DFT results

revPBE+D3(BJ) gives hexagonal diamond Sn(0001) surface (slab thickness 11.4 Å, H-passivated) an E_vac − E_VBM of 4.3 eV.
r2SCAN+D3(BJ) predicts that a sheet of InAlS3 (space group No. 8) (2-layer stack) (remark: doubtful) has an E_vac − E_VBM of 6.8 eV.
LDA gives CSi3(11-20) surface (space group No. 156) (film thickness 6.7 Å) an E_vac − E_VBM of 4.9 eV.
HSE06@PBE gives the (11-20) surface of GaAl2PAs2 (space group P3m1) (4.0 Å film) an E_vac − E_VBM of 6.0 eV.
PBE+D3(BJ) predicts that beta-Ga2Se3(010) surface (space group No. 9) (film thickness 5.8 Å) has an E_vac − E_VBM of 5.4 eV.
HSE03 gives a (10-10) film of CdSe (approx. thickness 11 Å, Te instead of the outermost Se) an E_vac − E_VBM of 5.3 eV.
vdW-DF-C09 predicts that a sheet of MoSeTe (space group No. 8) (thickness 1 layer) (remark: doubtful) has an E_vac − E_VBM of 5.7 eV.
PBEsol gives the (010) surface of Ca2Ge2Se3Te3 (space group Cm) (4.8 Å film) an E_vac − E_VBM of 5.0 eV.
PBE gives CdZn2O3(100) surface (space group No. 5) (film thickness 5.1 Å) an E_vac − E_VBM of 5.4 eV.
PBEsol gives MgGePAs(11-20) surface (space group No. 160) (film thickness 8.0 Å) an E_vac − E_VBM of 4.8 eV.
PBE gives CsScF4(100) surface (space group No. 119) (film thickness 4.1 Å) an E_vac − E_VBM of 7.8 eV.
HSE06 predicts that a sheet of WMoSe4 (space group No. 51) (4-layer stack) has an E_vac − E_VBM of 5.3 eV.